Simulation summary

With rev-vdW-DF2, we obtain for Cs2SiAs2 in Ibam a theoretical density of 4.18 g/cc and a signed distance to the hull of all other phases (positive above) of -95 meV per atom.
With r2SCAN+U, we obtain for rock-salt CrN a theoretical density of 6.06 g/cc and a signed distance to the hull of all other phases (positive above) of -368 meV per atom. Measurements on it find a density of 6.14 g/cm³ (cubic, theoretical).
Calculations on the strontium zinc vanadium oxide Sr11ZnV24O72 in Pm with DFT-r2SCAN yield a theoretical density of 4.23 g/cc, a signed distance to the hull of all other phases (positive above) of 11 meV per atom and a cohesive energy (E_coh) of 5.90 eV/atom.
With r2SCAN+rVV10, we obtain for cubic pyrochlore Ca2Ta2O7 a theoretical density of 6.53 g/cc, a signed distance to the hull of all other phases (positive above) of 16 meV per atom and a cohesive energy (E_coh) of 7.09 eV/atom.
Calculations on the lithium ruthenium boride LiRu15B24 in P3m1 with DFT-r2SCAN yield a theoretical density of 7.94 g/cc, a signed distance to the hull of all other phases (positive above) of 59 meV per atom, a cohesive energy (E_coh) of 6.41 eV/atom and a density of states at the Fermi level of 0.22 per eV per atom.
Calculations on Mg4TeSe3 in R-3m with r2SCAN+rVV10 yield a theoretical density of 4.43 g/cc, a signed distance to the hull of all other phases (positive above) of 37 meV per atom and a cohesive energy (E_coh) of 3.55 eV/atom.
Calculations on the Fe-Co compound Fe6Co in R-3m with r2SCAN+rVV10 yield a theoretical density of 8.19 g/cc, a signed distance to the hull of all other phases (positive above) of 7 meV per atom, a cohesive energy (E_coh) of 5.01 eV/atom and a density of states at the Fermi level of 0.58 per eV per atom.
With DFT-PBEsol, we obtain for GaTe in I4/mmm a theoretical density of 6.72 g/cc, a signed distance to the hull of all other phases (positive above) of 128 meV per atom and a density of states at the Fermi level of 0.33 per eV per atom. In the lab, GaTe (monoclinic, C2/m) shows a density of 5.44 g/cm³.